Simulation summary

Ge₂LaZn₃ [C2/m] by r²SCAN -> average Bader volume of La 23.3 Å³, average Bader volume of Zn 15.5 Å³, average Bader volume of Ge 22.8 Å³
Ba₂CrS₄ [Pnma] by r2SCAN+rVV10 -> bulk modulus K 42 GPa
GaIr₄Mn₃ [Pmmm] by r²SCAN -> DOS at EF with SOC 0.49 per eV per atom
GdFe(CN)₆·4H₂O [Cmcm] by r2SCAN+rVV10 -> bulk modulus K 38 GPa
ReN2 [P21/c] by r²SCAN -> Re 5d partial density of states at the Fermi level per eV per Re atom 0.051, N 2p partial density of states at the Fermi level per eV per N atom 0.021
CoGeNiO₄ [Imma] by r2SCAN+U shifted to the HSE06 gap -> photon energy hν at the 1 per micron onset of direct absorption 4.25 eV, computed absorption edge offset above Eg 0.97 eV, photon energy hν at the 10 per micron onset of direct absorption 4.79 eV, coefficient of direct absorption for 589 nm light 0.00 per μm, photovoltaic efficiency limit of a 0.5 μm film from direct optical transitions 0.1 %
1T-TaSe2 [P-3m1] by r2SCAN+rVV10 -> ρλ product along the least favorable axis 39.7 ×10⁻¹⁶ Ω m²
Cu₂Mg₄Sr [P4₂/mnm] by r²SCAN -> electronic density of states at the Fermi level N(EF) 0.45 per eV per atom
HfPd₂Pt [P4/mmm] by r²SCAN -> elastic tensor component C11 322 GPa, elastic tensor component C12 174 GPa, elastic tensor component C13 156 GPa, elastic tensor component C33 314 GPa, elastic tensor component C44 115 GPa, elastic tensor component C66 126 GPa
As₂K₄PdPt [C2/m] by r2SCAN+rVV10 -> formation energy per atom -0.5 eV atom⁻¹
La₂Ni₃Si₂ [P2₁/c] by r²SCAN -> volume-normalised absorption cross-section of a small spherical particle in water over 400–700 nm 18 μm²/μm³, volume-normalised absorption cross-section of a small spherical particle in water over 700–1350 nm 5.5 μm²/μm³
LiCa2AuN2 [P42/mnm] by r2SCAN shifted to the HSE06 gap -> refractive index for 589 nm light polarised normal to the c axis 3.52, nc(589 nm) 2.84
Ba₂GaInO₅ [Imma] by r²SCAN -> electron mass parallel to the b-axis 0.28 mₑ, me* along c 0.30 mₑ, electron effective mass along a 0.30 mₑ
Br₆K₂LiNi [R3̄m] by r2SCAN+U+rVV10 -> Ni 3d partial density of states at the Fermi level per eV per Ni atom 0.15, Br 4p partial density of states at the Fermi level per eV per Br atom 0.43
Rb2Mg2O3 [P21/c] by r²SCAN -> computed direct gap Eg^dir 3.69 eV
Sc4CoNi2Ir [R-3m] by r²SCAN -> cobalt site moment 1.47 μB, nickel site moment 0.59 μB, iridium site moment 0.18 μB
Ag₂Cl₈RbTh [P1̄] by r2SCAN+rVV10 -> CBM effective mass 2.30 mₑ
O₅SiTiZn [Cc] by r²SCAN -> atomic volume 12 Å3/atom
CuP₂Sr [Cmcm] by r²SCAN -> EFG Vzz (Sr) 1.40 ×10²¹ V/m², Sr quadrupolar asymmetry parameter ηQ 0.19, absolute value of the nuclear quadrupole coupling constant of strontium 10.3 MHz, position of the highest-frequency peak in the strontium NQR spectrum 1.72 MHz, EFG Vzz (Cu) -1.20 ×10²¹ V/m², Cu quadrupolar asymmetry parameter ηQ 0.35
AsCs₂CuO₄ [P2₁/m] by r²SCAN -> 5p-projected electron count per Cs site in the occupied bands 5.9, occupied Cs 5p band center relative to the valence band maximum -8.00 eV, 3d-projected electron count per Cu site in the occupied bands 9.6, occupied Cu 3d band center relative to the valence band maximum -1.21 eV, 4s-projected electron count per As site in the occupied bands 0.5, occupied As 4s band center relative to the valence band maximum -9.40 eV
Ba2Pd4Ge3Sb [P-4m2] by r²SCAN -> EFG Vzz (Ba) -0.55 ×10²¹ V/m², Ba quadrupolar asymmetry parameter ηQ 0.75, absolute value of the nuclear quadrupole coupling constant of barium 3.13 MHz, position of the highest-frequency peak in the barium NQR spectrum 1.70 MHz, EFG Vzz (Sb) -21.4 ×10²¹ V/m², Sb quadrupolar asymmetry parameter ηQ 0.00
Al₆AuSi₄Y₂ [R3̄m] by r²SCAN (remark: metallic, and in good metals electrons carry most of the heat) -> ratio of bulk to shear moduli (K/G) 1.71, longitudinal speed of sound 6.17 km/s, transverse sound velocity 3.53 km/s, vm 3.93 km/s, characteristic Debye temperature Θ 433 K, minimum phonon thermal conductivity 1.0 W/mK
Hf2Pt9Ag [P4/mmm] by r²SCAN -> atomic volume 16 Å3/atom
AgRh₂Zn₉ [P4/mmm] by r²SCAN -> unscreened Drude plasma frequency ħω_p 5.98 eV, minimum Drude plasma frequency over polarization directions 4.47 eV, energy of the lowest plasmon mode 13.99 eV, plasmonic FOM (−Re ε/Im ε) at 633 nm 0.77, solar absorptance at zero transmittance 30 %, visible transmittance T_vis at a film thickness of 10 nm 33 %